Calculated properties

gaseous As(OMe)2, name: dimethoxoarsenic by G0W0@ωB97X-D3(BJ)//ωB97X-D3(BJ) (remark: not checked against measurements) -> binding energy of occupied level 19 (counted from the highest, with levels of like energy grouped) 31.4 eV
GeSe2 (amorphous), reaction Ge-Se + HBr → Ge-Br + H-Se of one molecule with one Ge-Se bond, at the bond with the lowest transition state found by r2SCAN+rVV10 (remark: barely checked against measurements; a learned potential made the glass; probably about 0.2 eV too low, to judge by coupled cluster on molecules) -> activation barrier (from the molecule's lowest state beside the bond) 0.59 eV
diamond cubic elemental silicon, Zn_{Si}-F_{i} associate, net spin 2 μB at charge +1 and 1 μB at charge 0 by HISS (remark: the spin is unsure; from an extrapolated curve; such values missed their lab check) -> relaxation energy (charge +1, from the geometry of charge 0) 0.20 eV, Huang Rhys factor (charge +1, from the geometry of charge 0) 14
a-Ga2O3, O atom (bonded to 3 Ga; 2.41 Å from the defect) at interstitial H (charge -1; as H on metal; nearest metals Ga at 1.6 Å, Ga at 2.0 Å, Ga at 2.7 Å, Ga at 2.9 Å and Ga at 2.9 Å) by HSE06 on r2SCAN geometries (remark: such values missed their lab check; a learned potential made the glass; usually not the lowest form at this charge) -> quadrupole coupling C_Q of ¹⁷O 5.72 MHz
cubic yttrium sesquioxide, Bi_{Y} defect, charge +1, spin 1/2, on the Y site with 6 O at a mean 2.28 Å, about S6 symmetry, nucleus: Bi with 6 O at 2.25 to 2.26 Å, part of the defect and with the most spin by r2SCAN on HSE06 geometries (remark: this charge is never the stable one; the isotropic part lacks core polarization) -> isotropic ²⁰⁹Bi hyperfine coupling a 25650 MHz, axial ²⁰⁹Bi hyperfine coupling b (A∥ = a + 2b) 2.91 MHz
splitting of adsorbed H2 into 2 adsorbed hydrogen atoms on the rhodium (211) surface carrying 2.2 cyclopentadienyl groups per square nanometer, 1.78 nm² cell by RPBE//rev-vdW-DF2 (remark: the layer rearranges into a higher form than its reference, and a lower one may exist; the clean surface's cell may differ in width) -> energy of the transition state less that on the clean surface, both relative to the gas 1.24 eV
amorphous SiO2 after drying, with 1.4 free OH/nm² and exposed, strained Si centers, C atom (bonded to O and Co; one of 2 alike) of intact adsorbed CoCp(CO)2, coverage 0.69 per nm² by PBEsol ΔSCF on r2SCAN+rVV10 geometries (remark: its lab check passed, but had no case like this; one small patch, and a learned potential made the glass; the surface is metastable, as it has a lower form; at best metastable, as a reacted form is lower; less sure, as electrons probably drifted into a level that the hole pulls down) -> core-level C 1s binding energy (from the vacuum level of the adsorbate-free surface, calibrated to one measured line) 293.93 eV
pristine In0.5Ga0.5As (110) facet, N atom (bonded to 2 C and Si) of intact adsorbed SiMe2(NMe2)2, coverage 0.69 per nm² by HSE06 ΔSCF on r2SCAN+rVV10 geometries (remark: not checked against measurements; the alloy is an ordered stand-in) -> core-level N 1s binding-energy shift (relative to N bonded to 2 C and Si in gaseous SiMe2(NMe2)2) 0.00 eV
Si dangling bond (backed by two C and one O) with added H near the interface of SiO2 on 3C-SiC(001), 0.7 Å into the 3C-SiC from interface 1 by HISS (remark: one site in one model; shallow levels aren't counted; a lower structure may be missing) -> stable charge across the gap of 3C-SiC 0.00 e
isolated Au atom adsorbed on 1L-WS2 at +3% biaxial strain by r2SCAN+rVV10 (remark: this method missed its lab check on metal adatoms) -> adsorption energy from the free atom (negative if bound) -0.974 eV
Al7BN8 (Cm), Au_{i} defect, an ordered alloy, with the pure elements as reservoirs by rev-vdW-DF2 with HSE06 band edges (remark: a lower state may be missing; not checked against measurements) -> formation energy with Fermi level in mid gap 4.88 eV, most stable charge with Fermi level in mid gap 1 e
Ruddlesden-Popper Ba4Zr3O10, (001) film at 0% biaxial strain, space group I4/mmm by r2SCAN+rVV10 (remark: not checked against measurements) -> effective coordination number of Zr 6, largest displacement of Zr from its ideal site 0.05 Å, largest displacement of O from its ideal site 0.05 Å
gaseous SiH2(SMe), name: dihydrido(methanethiolato)silicon by binary-encounter-Bethe (BEB) theory on G0W0 levels//ωB97X-D3(BJ) (remark: this method missed its lab check) -> peak total electron-impact ionization cross section 11.7 Å²
intermetallic OsAl (Pm-3m), vacancy-mediated Zr diffusion, starting from Zr on Os's site and a vacancy of Os, whose lowest pair has Zr moved to Al's site by r²SCAN -> Bader charge of Zr (at the transition state) 1.35 e, magnetic moment of Zr (at the transition state) 0 μB, relaxation volume (at the transition state) 12.6 Å³, shortest Zr-Al distance (at the transition state) 2.77 Å, shortest Zr-Os distance (at the transition state) 2.85 Å
hexagonal lanthanum sesquioxide, Hf_{La}-N_{O} associate, charge +1, spin 1/2, on the O site with 6 La at a mean 2.73 Å, about C1 symmetry, nucleus: La with 6 O at 2.36 to 2.71 Å and 1 N at 2.75 Å, 2.75 Å from the atom with the most spin by PBEsol on HSE06 geometries (remark: this charge is never the stable one) -> net spin on the atom (in its Voronoi cell) -0.002 electrons
Mg_Ga with added H near the a-HfO2/a-InGaZnO4 interface, 3.1 Å into the amorphous InGaZnO4 from interface 1 by HSE (remark: one site in one model; its depth differs with its charge; not checked against measurements) -> binding energy (positive if bound) relative to interstitial H 5.8 Å into the amorphous InGaZnO4 (Fermi level at the VBM of amorphous InGaZnO4) 0.27 eV, binding energy (positive if bound) relative to interstitial H 5.8 Å into the amorphous InGaZnO4 (Fermi level at mid-gap of amorphous InGaZnO4) 0.27 eV
the gas-phase oxidative addition IrCl3 + CH4 → IrH(CH3)Cl3 by ωB97X-D3(BJ) -> Hirshfeld charge on the Ir in the first reactant 0.28 e, C-H distance (reacting bond in the second reactant) 1.10 Å, C-H Mayer bond order (reacting bond in the second reactant) 1.00, Hirshfeld charge on the C in the second reactant -0.17 e
wurtzite gallium mononitride (P63mc), Si_{Ga}-V_{Ga} associate, charge -2, C1 symmetry, local vibrational mode: the highest of 6 found about its light atoms, mainly a stretch of N-Si by RPBE at r2SCAN's lattice (remark: the defect has a further local mode, which wasn't calculated) -> harmonic wavenumber 933 cm-1
slab model of the orthorhombic Pca21 ZrO2 (001) surface (free-standing, 6 cation layers), polar axis c, 1×2 cell, with 2 × (OH⁻ added on the positive face and H⁺ added on the negative face), doped with 1 Ce for Zr per 53 Å² cell, dopants in the outermost cation layer at the polarization's negative face by LDA on r2SCAN+rVV10 geometries (remark: not checked against measurements) -> solution energy (taking up fluorite CeO2 and giving off monoclinic ZrO2) -0.354 eV per Ce
4H-carborundum (P63mc), complex of a Si antisite on the C site and substitutional vanadium on the Si site, 4H polytype, charge +3, on the C site with 4 Si at 1.88 to 1.90 Å, atom: C with 4 Si at 1.92 to 1.99 Å and 1 V at 2.08 Å, 2.1 Å from the defect by PBEsol ΔSCF on r2SCAN geometries (remark: such values missed their lab check) -> core-level C 1s binding-energy shift (relative to the same site in the perfect crystal) 1.84 eV, core-level C 1s binding-energy shift (relative to the mean over C's sites in the perfect crystal) 1.82 eV
β-Si3N4(0001) with 6.0 NH2 and 6.0 NH per nm², etch step (*N)2Si(OH)2 + HF(g) → (*N)SiF(OH)2 + *NH (HF breaking the Si-N back bond; once the site has reacted with 1 H2O; the site also has a dative bond to *NH2), 1.50 nm² cell by r2SCAN+rVV10 (remark: includes the relief of any strain from the step before; other bonds change too) -> change in the cell's outward dipole (with the products adsorbed, from the surface before the step) -0.03 e Å
interstitial-type O defect near the interface of a monoclinic ZrO2(001) layer on non-crystalline SiO2, 3.6 Å into the monoclinic ZrO2 from interface 1, bonded to 1 O + 3 Zr at charge +2, bonded to 3 Zr at charge -2 by HISS (remark: one site in one model; a metastable level in HSE06; its depth differs with its charge; the same calculation in HSE06 missed its lab check) -> transition level above valence band of monoclinic ZrO2 (+2/+1) 2.57 eV
Ge4SSe3 (P-1), Zn_{Ge} defect, an ordered alloy, on the 2i site with 1 S + 2 Se neighbours at a mean 2.53 Å by r2SCAN+rVV10 with HSE06 band edges -> zero phonon line (hole capture at charge -2) 0.77 eV
clean monoclinic HfO2(-111), reaction Sn(NMe2)4 → Sn(NMe2)3* + NMe2* (dissociative adsorption), 1.31 nm² cell by rev-vdW-DF2//r2SCAN+rVV10 (remark: not checked against measurements) -> adsorption energy before reaction (negative if bound) -2.78 eV, reaction energy (from the separated reactants to the product) -2.33 eV, reaction energy (from the separated reactants to the product, at the best site found) -3.09 eV